Computed values

| compound | system | functional | remark | M_tot (spin) for charge state 0 [μ_B] | shortest bond distance from the H atom, to a neighbouring Si, charge state 0 [Å] | intrinsic atomic orbital charge, H atom, q = 0 [e] | largest atomic Hirshfeld spin population, on Ge, charge state 0 [μ_B] |
|---|---|---|---|---|---|---|---|
| interstitial H near the interface of SiO2 on Si0.5Ge0.5(001) strained to Si | 1.1 Å into the amorphous SiO2 from interface 2, bonded to 2 Si at charge +1, bonded to 1 Si at charge -1 | HSE06 hybrid DFT | one site in one model; its rebonding leaves an atom further out short of a bond | 1 | 1.472 | -0.18 | 0.43 |